Mn2SnSe4 in Cmmm; MACE-MPA-0 (machine-learned potential); ΔEf: -0.41 eV per atom
HgAl4As4S in R3m; r2SCAN; mass density: 4.551 g/cm³; average nearest-neighbor distance ⟨dNN⟩: 2.426 Å; unit-cell edge length a: 4.033 Å; lattice constant c: 49.75 Å; average distance from the Al site to its 4 nearest neighbors: 2.449 Å
Cd2SiTe4 in I-42m; r²SCAN+D4; static εr: 10.3
ZnCd5Te6 in P31m; HISS+SOC (remark: doubtful: it includes the strain energy of another functional's geometry); energy of mixing ΔE_mix (reference states: ZnTe and CdTe, both in space group P63mc): 3.761 meV atom⁻¹
NbAuLi in Cmme, pressure: 3 GPa; PBEsol; electronic DOS in a window of about ±0.2 eV centered on the Fermi energy: 0.479 states/eV per atom
InAlN2 in P3m1, +1.6% strain along [1-100], no Poisson relaxation; DD-r²SCANH; theoretical Eg (direct): 2.335 eV; vs experiment: Al0.5In0.5N (alloy, wurtzite, P63mc): optical gap = 2.56 eV (film, sputtered on sapphire, degenerate n-type 10^20-10^21 cm-3, Burstein-Moss shifted)
Cs2Cd2SPo2 in C2/m, +2% strain applied along the [001] axis; PBEsol; softest optical mode frequency at q = 0 (negative if unstable): 29.67 1/cm
Ta2TiNb3 in R-3m; PBEsol; K0: 182 GPa
La2PdIrIn4 in Amm2; PBEsol; electronic DOS in a window of about ±0.2 eV centered on the Fermi energy: 0.630 states/eV per atom
Pb2Sn2SSe3 in Pmm2; MACE-MPA-0 (machine-learned potential); ΔEf: -0.49 eV per atom
YScO3 in Imma; HSE06; softest optical mode frequency at q = 0 (negative if unstable): -101.4 1/cm
PbSnSSe in P2/m, -1% strain applied along the [100] axis; LDA; theoretical energy gap: 0.00 eV
VRuCuAu in Pmmm; r2SCAN (remark: doubtful); mass density: 12.27 g/cm³; average nearest-neighbor distance ⟨dNN⟩: 2.574 Å; unit-cell edge length a: 3.543 Å; unit-cell parameter b: 3.734 Å; lattice constant c: 4.221 Å; average distance from the Cu site to its 12 nearest neighbors: 2.716 Å
In2PAs in R3m; r2SCAN; ΔEf: -0.38 eV per atom
RbCdYBr5Cl in P1, -1% strain applied along the [001] axis; HSE06; theoretical Eg (direct): 4.647 eV
BeZnGe2N4 in I-4, at 4.5 GPa; LDA; theoretical energy gap: 2.67 eV